DFT results

[GGA-PBE] BiSn₂Sb₃Te₈ (space group Cm), biaxially strained by +1.5% in the (100) plane, cell otherwise fixed: theoretical band gap = 0.21 eV
[SevenNet-0 (machine-learned potential)] GaAl2Sb3 (space group P3m1): bulk modulus = 47 GPa
[LDA] PtNi (space group R3̄m): volume = 12.7 Å³/atom
[r²SCAN] Cd₂CaSb₂ (space group P3̄m1) (remark: without LO-TO splitting): top optical phonon = 167 cm-1
[GW (G0W0 from PBE)] AlBN₂ (space group P6̄m2), under 1.5 GPa: theoretical band gap = 3.41 eV
[PET-OMat-S+D3(BJ) (machine-learned potential)] BiSb₃Se₂Te₄ (space group R3m): lowest optical phonon at the zone centre (negative if imaginary) = 19.12 cm⁻¹
[r2SCAN+rVV10] ReSTe (space group R3m): density of states within about 0.2 eV of the Fermi level = 0.724 states/eV per atom, mean Fermi velocity = 3.321 10⁵ m/s
[r²SCAN] ScLuLa₂O₆ (space group Pm): theoretical smallest direct gap = 4.020 eV